With HSE06 with independent particles, at long wavelengths, we obtain for BiThPaO6 in Imm2 (wavelength: 589) a long-wavelength refractive index (HSE06-IPA) of 2.23 and a static-limit birefringence Δn(0) at the HSE06 independent-particle level of 0.035.